ordered Cs0.25Rb0.25K0.5Cl in P2/m, no. 10, neutral Cl vacancy (next to 1 Cs, 3 K and 2 Rb), vs. pure elements, 32 atoms/cell / DFT (LDA) (remark: doubtful: it includes the strain energy of another functional's geometry) / energy of formation 4.69 eV
NiAg4Al5 in Pm, no. 6, neutral Ni on the Al site (site 1 of 5), vs. pure elements, 40 atoms/cell / DFT-HSE06 (remark: doubtful: it includes the strain energy of another functional's geometry) / energy of formation -0.48 eV
FeCuPt3Pd4 in Fmm2, no. 42 / EAM (force field) / bulk modulus B_0 234 GPa
SrAg2GaGe in I4mm, no. 107 / MACE-MPA-0 (machine-learned potential) / average volume per atom 22.4 A^3/atom
Sc2Pd2Pb in P4/mbm, no. 127 / MS0 / formation energy -0.89 eV per atom
Hf3RuZn2(110) slab in P4/mmm, no. 123, 9.1-Å-thick slab / DFT-r2SCAN / avg. NN distance r_NN 2.752 Å / slab thickness between the outermost nuclei 7.044 Å / shortest interatomic contact 2.625 Å
Rb2ZrCl2I4 in C2/m, (001) surface, 12.8 Å film / sX-LDA / ionization potential (IP) 6.28 eV
Fe3AlSi2 in P4/mmm, no. 123, Cr substitutional on Fe (next to 4 Al, 6 Fe and 4 Si), 1 out of 12 / PBEsol+SOC / DOS within ~0.4 eV of E_F 0.573 states/eV per atom / net spin magnetic moment per cell 2.838 μ_B / maximum site-projected spin moment 1.784 μ_B / maximum on-site orbital magnetic moment (absolute value) 0.010 μ_B
SnGe3Si2N8 in R-3m, neutral Sn vacancy, 56-atom cell / vdW-DF-cx (remark: doubtful: the moment doesn't fit the electron count, so bands are partly filled on this k-mesh) / net spin magnetic moment per cell 3.828 μ_B / maximum site-projected spin moment 0.331 μ_B
CsK2OsO4 in I-4m2, no. 119, Re substitutional on Os, 1 out of 4 / DFT-PBEsol (remark: doubtful: two programs disagree under PBEsol) / DOS within ~0.4 eV of E_F 0.331 states/eV per atom / degree of spin polarisation around E_F 64.78 % / net spin magnetic moment per cell 3 μ_B
TaTe4 in C2/c, no. 15, Co substitutional on Ta, 1 out of 6 / PET-OMat-S (machine-learned potential) / substitution energy E_sub 2.26 eV
ordered Mg1.5Zn0.5Au(101) slab in P4/mmm, no. 123, 9.4-Å-thick slab / MVS / DOS within ~0.2 eV of E_F 0.354 states/eV per atom
BaMg2AgZn in I4mm, (100) surface, 6.8 Å film / DFT-PBEsol / work function Φ 3.16 eV
Hf4PtSe6Te4 in P3m1, no. 156, neutral Se vacancy (site 2 of 6), vs. pure elements, 45 atoms/cell / r²SCAN+D3(BJ) / energy of formation 4.07 eV
ErCu2Si2(100) slab in I4/mmm, no. 139, 5.9-Å-thick slab / DFT-PBEsol / specific surface energy 1.69 J/m²
ZnCr2SnO6 in R3, no. 146, F substitutional on O (site 2 of 2), 1 out of 24 / N12 / net spin magnetic moment per cell 24.93 μ_B / maximum site-projected spin moment 3.062 μ_B